Calculated properties

Ru(Y) in YAG (yttrium aluminium garnet) was studied in DD-RSH-CAM, where its charge-state transition level (2+/3+) referenced to the VBM equals 0.16 eV, its charge-state transition level (2+/3+) under the CBM equals 7.99 eV, its charge-state transition level (+/2+) referenced to the VBM equals 1.82 eV, its charge-state transition level (+/2+) under the CBM equals 6.33 eV, its charge-state transition level (0/+) referenced to the VBM equals 2.88 eV and its charge-state transition level (0/+) under the CBM equals 5.26 eV.

Oᵢ in orthorhombic aluminium tetraoxycarbide (Al₄CO₄) (space group Cmc2₁) was studied in r2SCAN with HSE06 band edges (remark: further charges may be stable), where its ZPL energy for hole capture by the -2 charge state equals 3.37 eV, its relaxation energy for hole capture in charge state -2 equals 1.40 eV, its peak photon energy emitted if hole capture by the -2 charge state is radiative equals 1.96 eV and its free-to-bound emission linewidth at 300 K (hole capture in charge state -2) equals 0.71 eV.